Computed values

PBE0-D3(BJ) on r²SCAN+rVV10 geometries predicts that the reaction Si-C + NH3 → Si-NH2 + H-C of one molecule with one Si-C bond in Si36N22C28H54 model of a-SiCN:H at 39 at% H (at a typical Si–C linkage of 1.85 Å, target Si bonded to 1 N and 3 C, leaving C to 1 H and 3 Si, with Si–C–X angles of 104°, 111° and 116°) (remark: the glass is a bond-switching model) has a computed gap of the cell at Γ (before the molecule comes) of 5.49 eV, a computed gap of the cell at Γ (with the molecule beside it, before it reacts) of 5.43 eV, a computed gap of the cell at Γ (at the transition state) of 4.51 eV and a computed gap of the cell at Γ (in the product) of 5.33 eV.
PBE0-D3(BJ) on r²SCAN+rVV10 geometries gives the reaction Ta-O + H2 → Ta-H + H-O of one molecule with one Ta-O bond in Ta2O5 in the amorphous state (for one representative 1.95 Å Ta–O bond, attacked Ta coordinated by 6 O, leaving O by 2 Ta, Ta–O–Ta angle 145°) (remark: a learned potential made the glass; reducing the cations instead may be far more favourable; the attacked bond doesn't fully break; a higher saddle may lie on the way; the search may have missed a lower form) a computed gap of the cell at Γ (at the transition state) of 4.78 eV.
PBE0-D3(BJ) on r²SCAN+rVV10 geometries predicts that the reaction Hf-O + CH3OH → Hf-OCH3 + H-O of one molecule with one Hf-O bond in HfO2 in the amorphous state (one site chosen for a low-lying TS, d(Hf–O) = 1.92 Å, ∠Hf–O–Hf = 113°, 7 O on the attacked Hf, 2 Hf on the leaving O) (remark: a learned potential made the glass; the molecule falls apart with no barrier; the attacked bond doesn't fully break) has a computed gap of the cell at Γ (in the product) of 6.43 eV.
PBE0-D3(BJ) on r²SCAN+rVV10 geometries gives the reaction Si-N + H2O → Si-OH + H-N of one molecule with one Si-N bond in a-SiN:H ([H] = 20 at.%, cell composition Si44N62H26) (at one 1.79 Å bond picked for a low transition state and for a low product, with the attacked Si bonded to 1 H and 3 N, and the leaving N to 1 H and 2 Si at angles of 109° and 136° to the bond) (remark: the glass is a bond-switching model) a computed gap of the cell at Γ (before the molecule comes) of 6.19 eV, a computed gap of the cell at Γ (with the molecule beside it, before it reacts) of 6.06 eV, a computed gap of the cell at Γ (at the transition state) of 6.09 eV and a computed gap of the cell at Γ (in the product) of 6.02 eV.